{"formula": "otherwise H-covered Ge(001)-2×1", "case": "reaction SiHCl3(g) → SiCl3* + H* (dissociative adsorption; SiCl3 goes to the Sn atom and H to the Ge atom) at the two atoms of one dimer (bare Ge and bare Sn), 2.56 nm² cell", "xc": "r2SCAN+rVV10", "length of the new Si-Sn bond in the product [Å]": 2.57, "length of the new H-Ge bond in the product [Å]": 1.54}